DFT results

[DFT-HSE06] K2S3O6 [Pnma]: computed bandgap = 5.07 eV
[DFT-HSE06] InV2O6 (indium vanadium oxide) [Cm, #8]: computed bandgap = 2.04 eV
[DFT-r2SCAN] Ba2SiS4 [Pnma, #62]: computed bandgap = 3.54 eV
[DFT-r2SCAN] intermetallic Fe2Ni7 [P-31m, #162]: computed bandgap = 0.00 eV
[DFT-HSE06] K2NaAlAs2 (potassium sodium aluminum arsenide) [Ibam, #72]: computed bandgap = 1.85 eV
[DFT-HSE06] wurtzite AlN [P63mc]: computed bandgap = 5.63 eV [measured: band gap = 6.28 eV]
[r2SCAN+U] Ca2TaMoO6 [P21/m]: computed bandgap = 2.34 eV
[DFT-HSE06] Sr2Ga2O5 [Ima2]: computed bandgap = 3.43 eV
[DFT-HSE06] SrY2F8 [C2/m]: computed bandgap = 9.41 eV
[rev-vdW-DF2] GaAsS3 [Cmc21, #36]: computed bandgap = 0.82 eV
[DFT-r2SCAN] Y5Al3C4 (yttrium aluminum carbide) [C2/m, #12]: computed bandgap = 0.00 eV
[DFT-HSE06] As2Te2S [R-3m, #166]: computed bandgap = 1.01 eV
[r2SCAN+rVV10] RbSrCl3 [Pm-3m]: computed bandgap = 5.30 eV
[DFT-r2SCAN] LaCo3CuC (lanthanum cobalt copper carbide) [P6/mmm, #191]: computed bandgap = 0.00 eV
[DFT-r2SCAN] intermetallic FeCo14Ga [Cmmm, #65]: computed bandgap = 0.00 eV
[DFT-HSE06] Ag2InBO4 [I-4]: computed bandgap = 1.40 eV
[DFT-HSE06] SiC2N4 [Pn-3m, #224]: computed bandgap = 5.57 eV
[DFT-HSE06] MgSr2TeO6 [C2/m, #12]: computed bandgap = 4.58 eV
[DFT-r2SCAN] Y2Ni12Ge7 (yttrium nickel germanide) [P-6, #174]: computed bandgap = 0.00 eV
[GW (G₀W₀@r2SCAN)] LiSr2Nb3O10 (lithium strontium niobium oxide) [I-4m2, #119]: computed bandgap = 3.40 eV
[DFT-r2SCAN] Y3NiSn2 [Pnma]: computed bandgap = 0.00 eV
[DFT-HSE06] LiH2PO4 [Pna21]: computed bandgap = 7.55 eV
[DFT-r2SCAN] La2MnH6 [Fm-3m]: computed bandgap = 0.00 eV
[G0W0 with spin-orbit coupling] CsSbO2 [C2/c, #15]: computed bandgap = 4.41 eV